First-principles data

TlHgO(PO<sub>4</sub>) (C2/c, No. 15); r²SCAN; electron density of states mass: 0.36 m_e; effective density of conduction states at 300 K: 5.5e+18 per cm³; distance to the next conduction band: 2.73 eV; hole mass: 1.5 m_e; hole density of states mass: 1.5 m_e; effective density of valence states at 300 K: 4.6e+19 per cm³
RbPdUS<sub>3</sub> (Cmcm, No. 63); r2SCAN+rVV10; electron density of states mass: 11 m_e; effective density of conduction states at 300 K: 9.6e+20 per cm³; distance to the next conduction band of its spin: 0.00 eV; hole mass: 2.3 m_e; hole density of states mass: 6.2 m_e; effective density of valence states at 300 K: 3.8e+20 per cm³
Ce<sub>2</sub>NCl<sub>2</sub>F (Ibam, No. 72); r2SCAN+U; electron density of states mass: 1.3 m_e; effective density of conduction states at 300 K: 3.9e+19 per cm³; distance to the next conduction band of its spin: 0.19 eV; hole density of states mass: 24 m_e; effective density of valence states at 300 K: 2.9e+21 per cm³; distance to the next valence band of its spin: 0.00 eV
matlockite-type BaClF; r²SCAN; electron density of states mass: 0.58 m_e; effective density of conduction states at 300 K: 1.1e+19 per cm³; distance to the next conduction band: 0.98 eV; hole mass: 3.1 m_e; hole density of states mass: 3.3 m_e; effective density of valence states at 300 K: 1.5e+20 per cm³
Ag<sub>2</sub>MgCr<sub>2</sub>O<sub>8</sub> (Amm2, No. 38); r²SCAN; electron density of states mass: 3.6 m_e; effective density of conduction states at 300 K: 1.7e+20 per cm³; distance to the next conduction band: 0.05 eV; hole mass: 4.1 m_e; hole density of states mass: 3.7 m_e; effective density of valence states at 300 K: 1.8e+20 per cm³
Sc<sub>2</sub>Se<sub>3</sub> (P2<sub>1</sub>/m, No. 11); r2SCAN+rVV10; electron density of states mass: 3.0 m_e; effective density of conduction states at 300 K: 1.3e+20 per cm³; distance to the next conduction band: 0.00 eV; hole mass: 0.73 m_e; hole density of states mass: 0.99 m_e; effective density of valence states at 300 K: 2.5e+19 per cm³
AgPtPuO<sub>6</sub> (P-31c, No. 163); r²SCAN; electron density of states mass: 8.9 m_e; effective density of conduction states at 300 K: 6.7e+20 per cm³; distance to the next conduction band of its spin: 0.00 eV; hole mass: 1.7 m_e; hole density of states mass: 2.4 m_e; effective density of valence states at 300 K: 9.6e+19 per cm³
CsAcW<sub>2</sub>O<sub>7</sub> (P4/mmm, No. 123); r2SCAN+U; electron density of states mass: 12 m_e; effective density of conduction states at 300 K: 9.9e+20 per cm³; distance to the next conduction band of its spin: 0.00 eV; hole mass: 2.1 m_e; hole density of states mass: 5.1 m_e; effective density of valence states at 300 K: 2.9e+20 per cm³
C<sub>19</sub>H<sub>13</sub>N (C2/c, No. 15); r2SCAN+rVV10; electron density of states mass: 5.8 m_e; effective density of conduction states at 300 K: 3.5e+20 per cm³; distance to the next conduction band: 0.00 eV; hole mass: 6.8 m_e; hole density of states mass: 6.7 m_e; effective density of valence states at 300 K: 4.3e+20 per cm³
Cs3Er3US8 (R-3m); r2SCAN+rVV10; electron density of states mass: 6.4 m_e; effective density of conduction states at 300 K: 4e+20 per cm³; distance to the next conduction band of its spin: 0.03 eV; hole mass: 15 m_e; hole density of states mass: 7.5 m_e; effective density of valence states at 300 K: 5.2e+20 per cm³
TiO<sub>2</sub> (Pnma, No. 62); r²SCAN; electron density of states mass: 4.0 m_e; effective density of conduction states at 300 K: 2e+20 per cm³; distance to the next conduction band: 0.00 eV; hole mass: 3.3 m_e; hole density of states mass: 6.2 m_e; effective density of valence states at 300 K: 3.9e+20 per cm³ [measured: TiO2 (anatase, I41/amd): hole mass 0.8 m_e]
Li<sub>2</sub>CaOsO<sub>6</sub> (P2<sub>1</sub>/c, No. 14); r²SCAN; electron density of states mass: 0.71 m_e; effective density of conduction states at 300 K: 1.5e+19 per cm³; distance to the next conduction band: 0.23 eV; hole mass: 5.3 m_e; hole density of states mass: 11 m_e; effective density of valence states at 300 K: 9.5e+20 per cm³
PdSiF<sub>6</sub> (R-3, No. 148); r²SCAN; electron density of states mass: 17 m_e; effective density of conduction states at 300 K: 1.7e+21 per cm³; distance to the next conduction band of its spin: 0.01 eV; distance to the conduction bottom of the other spin: 3.36 eV; hole mass: 18 m_e; hole density of states mass: 18 m_e
SrGdCuSe<sub>3</sub> (Pnma, No. 62); r2SCAN+rVV10; electron density of states mass: 0.78 m_e; effective density of conduction states at 300 K: 1.7e+19 per cm³; distance to the next conduction band of its spin: 0.18 eV; hole mass: 0.93 m_e; hole density of states mass: 1.1 m_e; effective density of valence states at 300 K: 2.9e+19 per cm³
(H<sub>3</sub>O)I·2H<sub>2</sub>O (Cc, No. 9); r2SCAN+rVV10; electron density of states mass: 0.35 m_e; effective density of conduction states at 300 K: 5.2e+18 per cm³; distance to the next conduction band: 1.07 eV; hole mass: 1.7 m_e; hole density of states mass: 10 m_e; effective density of valence states at 300 K: 8e+20 per cm³
LiTaO<sub>3</sub> (P2<sub>1</sub>3, No. 198); r²SCAN; electron density of states mass: 7.1 m_e; effective density of conduction states at 300 K: 4.7e+20 per cm³; distance to the next conduction band: 0.00 eV; hole mass: 3.5 m_e; hole density of states mass: 14 m_e; effective density of valence states at 300 K: 1.3e+21 per cm³
Na<sub>3</sub>MgIn<sub>3</sub>Br<sub>8</sub> (R-3m, No. 166); r2SCAN+rVV10; electron density of states mass: 0.60 m_e; effective density of conduction states at 300 K: 1.2e+19 per cm³; distance to the next conduction band: 0.36 eV; hole mass: 0.77 m_e; hole density of states mass: 1.3 m_e; effective density of valence states at 300 K: 3.6e+19 per cm³
Zr<sub>2</sub>N<sub>2</sub>Se (P6<sub>3</sub>/mmc, No. 194); r²SCAN; electron density of states mass: 0.72 m_e; effective density of conduction states at 300 K: 1.5e+19 per cm³; distance to the next conduction band: 0.39 eV; hole mass: 0.49 m_e; hole density of states mass: 0.49 m_e; effective density of valence states at 300 K: 8.6e+18 per cm³
Cs2RbLaCl6 (C2/m); r2SCAN+rVV10; electron density of states mass: 31 m_e; effective density of conduction states at 300 K: 4.4e+21 per cm³; distance to the next conduction band: 0.07 eV; hole mass: 6.7 m_e; hole density of states mass: 6.0 m_e; effective density of valence states at 300 K: 3.6e+20 per cm³
YCuZrS<sub>4</sub> (Imma, No. 74); r²SCAN; electron density of states mass: 0.21 m_e; effective density of conduction states at 300 K: 2.5e+18 per cm³; distance to the next conduction band: 0.46 eV; hole mass: 0.57 m_e; hole density of states mass: 0.70 m_e; effective density of valence states at 300 K: 1.5e+19 per cm³
CoSe (P-3m1, No. 164); r2SCAN+rVV10; electron density of states mass: 2.8 m_e; effective density of conduction states at 300 K: 1.2e+20 per cm³; distance to the next conduction band of its spin: 0.05 eV; hole mass: 4.7 m_e; hole density of states mass: 8.8 m_e; effective density of valence states at 300 K: 6.5e+20 per cm³
C12H34Gd2N2O26P4 (P-1); r2SCAN+rVV10; electron density of states mass: 18 m_e; effective density of conduction states at 300 K: 1.9e+21 per cm³; distance to the next conduction band of its spin: 0.07 eV; distance to the conduction bottom of the other spin: 0.00 eV; hole density of states mass: 14 m_e; effective density of valence states at 300 K: 1.3e+21 per cm³
Sc(OH)3 (R-3); r²SCAN; electron density of states mass: 4.7 m_e; effective density of conduction states at 300 K: 2.5e+20 per cm³; distance to the next conduction band: 0.00 eV; hole mass: 6.9 m_e; hole density of states mass: 15 m_e; effective density of valence states at 300 K: 1.5e+21 per cm³
Ni<sub>4</sub>Mo<sub>4</sub>O<sub>17</sub>(O<sub>2</sub>) (P1, No. 1); r2SCAN+U; electron density of states mass: 20 m_e; effective density of conduction states at 300 K: 2.3e+21 per cm³; distance to the next conduction band of its spin: 0.07 eV; hole mass: 41 m_e; hole density of states mass: 13 m_e; effective density of valence states at 300 K: 1.2e+21 per cm³